H-terminated Si(110) (apart from the reaction site), band of the scissor of SbH2 bonded to Si (one mode per cell) at the reacting site after the step SbH3(g) → SbH2* + H* (at two bonded surface atoms (bare Si and bare Si)), cell area 1.3 nm²; PBEsol (remark: not checked against measurements; the product may have lower forms; rough, from few k-points); infrared intensity (per cell, summed over both in-plane directions) 54 km/mol
(0001)-oriented β-Si3N4 with 6.0 NH2 and 6.0 NH surface species per nm², band of the rock of NH2 bonded to two Si (one mode per cell) at the reacting site before the step N-MoF5* + N2H4 → N-MoF4(NHNH2)* + HF (earlier: MoF6 binds at N-H and loses F as HF; one surface proton had also moved), cell area 1.5 nm²; PBEsol (remark: not checked against measurements; less sure, as it couples to atoms that were held; rough, from few k-points); infrared intensity (per cell, summed over both in-plane directions) 110 km/mol
amorphous SiO2 slab bearing 4.1 OH per square nanometer of surface, band of the O-H stretch of hydrogen-bonded OH bonded to Si (mixed with the C-H stretch of CH3 bonded to N; the 3rd highest in wavenumber of 3 such; one mode per cell) at the reacting site before the step O-H* + O-SiMe2(NMe2)* → (O)2SiMe2* + HNMe2 (earlier: SiMe2(NMe2)2 binds at O-H and loses NMe2 as HNMe2), cell area 1.5 nm²; r2SCAN+rVV10 (remark: not checked against measurements; one small patch, and a learned potential made the glass); infrared intensity (per cell, field normal to the surface) 170 km/mol
OH-terminated α-Al2O3(0001) with 15.3 bridging OH nm⁻², band of the O-H stretch of weakly hydrogen-bonded OH bonded to two Al (3 modes per cell) at the reacting site before the step O-H* + O-HfCl3* → (O)2HfCl2* + HCl (earlier: HfCl4 binds at O-H and loses Cl as HCl), cell area 1.4 nm²; PBEsol (remark: not checked against measurements; rough, from few k-points); infrared intensity (per cell, summed over both in-plane directions) 560 km/mol